crystal & space group & case & method & computed Eg(surface) [eV] \\
\hline
murdochite-type Ni6MnO8 & Fm-3m & face: (1 0 0) & a search for surface states (r²SCAN+U) & 1.40 \\